DFT results

Formula & Case & Theory & Mean Pb–O_phosphoryl distance [Å] & Pb–water bond distance (avg.) [Å] & Number of solute–H···OH₂ hydrogen bonds to the outer waters & no. of H-bonds accepted from outer H₂O \\
\hline
[Pb(H$_{2}$PO$_{4}$)(H$_{2}$O)$_{4}$]⁺ in aqueous solution & roughly square pyramidal, singlet, ligand bound by 1 phosphoryl O, protonated at phosphoryl O ×2; ligand, in any protonation state: phosphate & B3LYP-D4/C-PCM with 12 explicit outer waters & 2.323 & 2.662 & 7 & 7 \\